Simulation summary

[DD-PBE0 on HSE06 geometries] theta-Al2O3, hydrogen–nitrogen complex (H_i–N_O), charge +1, spin 1/2, on the O site with 3 Al at a mean 1.79 Å, about C1 symmetry, nucleus: O with 3 Al at 1.75 to 1.87 Å, 2.9 Å from the atom with the most spin (remark: this charge is never the stable one): Fermi contact hyperfine coupling a_iso of ¹⁷O = -4.21 MHz, anisotropic ¹⁷O hyperfine coupling constant b (A∥ = a + 2b) = -3.55 MHz, quadrupolar coupling constant χ of oxygen-17 = 3.72 MHz, atomic spin population (Voronoi partitioning) = 0.020 electrons
[HSE06] m-HfO2, vacancy–strontium complex (Va_O–Sr_Hf), charge -1, spin 1/2, on the O site with 3 Hf at a mean 2.08 Å, about C1 symmetry, nucleus: O with 4 Hf at 2.17 to 2.28 Å, 2.18 Å from the atom with the most spin: Fermi contact hyperfine coupling a_iso of ¹⁷O = -23.2 MHz, anisotropic ¹⁷O hyperfine coupling constant b (A∥ = a + 2b) = -5.76 MHz, quadrupolar coupling constant χ of oxygen-17 = 0.64 MHz, η = 0.44, atomic spin population (Voronoi partitioning) = 0.090 electrons, site-projected net spin of s character (PAW sphere) = 0.003 electrons
[DD-PBE0 on HSE06 geometries] monoclinic ZrO2 (space group No. 14), carbon–aluminum complex (C_O–Al_Zr), charge +2, spin 1/2, on the O site with 3 Zr at a mean 2.09 Å, about C1 symmetry, nucleus: O with 1 C at 1.34 Å and 2 Zr at 2.10 to 2.36 Å, 1.34 Å from the atom with the most spin: Fermi contact hyperfine coupling a_iso of ¹⁷O = -9.18 MHz, anisotropic ¹⁷O hyperfine coupling constant b (A∥ = a + 2b) = -18.6 MHz, quadrupolar coupling constant χ of oxygen-17 = -6.90 MHz, atomic spin population (Voronoi partitioning) = 0.111 electrons